Simulation summary

## MoCrSi2 [P21, no. 4], +0.8% biaxial strain parallel to (100)
DFT (r2SCAN) results
maximum first-shell bond length around chromium: 2.957 Å
(100) out-of-plane strain: -0.542 %

## CrFeAlSb [P21, no. 4], ε_[001] = -2%, uniaxial
DFT (PBE) results
maximum first-shell bond length around chromium: 3.129 Å
avg. transverse strain ε_T: 0.600 %

## Hf3Nb2Cr3N8 [Pm], +1.5% biaxial strain in the (100) plane
DFT (PBEsol) results
maximum first-shell bond length around chromium: 2.183 Å
(100) out-of-plane strain: -1.000 %

## Ti2CrN3 [Immm, no. 71], +1.6% biaxial strain parallel to (001)
DFT (PBEsol) results
maximum first-shell bond length around chromium: 2.122 Å
(001) out-of-plane strain: -1.139 %

## W2MoCrN4 [Cm, no. 8], -1.5% biaxial strain parallel to (100)
DFT (PBE) results
remark: doubtful
maximum first-shell bond length around chromium: 2.147 Å
(100) out-of-plane strain: 0.886 %

## MoCrO6 [Amm2]
DFT (r2SCAN) results
maximum first-shell bond length around chromium: 1.772 Å

## KFeCr2O8 [C2/m], -2% biaxial strain in the (001) plane
DFT (PBE) results
maximum first-shell bond length around chromium: 1.678 Å
(001) out-of-plane strain: 1.741 %

## Mo5Cr2 [Fmmm], -1% biaxial strain in the (001) plane
DFT (PBEsol) results
maximum first-shell bond length around chromium: 3.042 Å
(001) out-of-plane strain: 0.982 %

## CrPb2O5 [C2/m], +1.6% uniaxial strain along [100]
DFT (r2SCAN) results
maximum first-shell bond length around chromium: 1.655 Å
avg. transverse strain ε_T: -0.459 %

## HfZrCrN3 [Imm2, no. 44], 2 GPa
DFT (PBEsol) results
remark: doubtful
maximum first-shell bond length around chromium: 1.766 Å
volume change: -0.730 %

## MoCrSb4 [P2, no. 3], -1% biaxial strain parallel to (010)
DFT (PBE) results
maximum first-shell bond length around chromium: 2.723 Å
(010) out-of-plane strain: 0.816 %

## CrFe4 [C2/m, no. 12], ε_[001] = +2.4%, uniaxial
DFT (PBEsol) results
remark: doubtful
maximum first-shell bond length around chromium: 2.477 Å
avg. transverse strain ε_T: -0.566 %

## CrO3 [Ama2], +1.6% biaxial strain in the (010) plane
PBE+D3(BJ) results
maximum first-shell bond length around chromium: 1.761 Å
(010) out-of-plane strain: -1.654 %